First-principles data

crystal; symmetry; method; remark; result
monoclinic bismuth disulfide (20-3) surface; No. 12; r²SCAN+D4; may be polar; E_surf 0.53 J m⁻²
rhombohedral P2Sn2Sr; No. 166; r2SCAN; -; "phonon mean-free-path at a normalised accumulated thermal conductivity of 0.5 at 300 K (Peierls–Boltzmann equation, r²SCAN) 32.7 nm; 4-phonon to total scattering rate ratio for heat-carrying modes (phonon BTE, r2SCAN, 300 K) 17.5 %"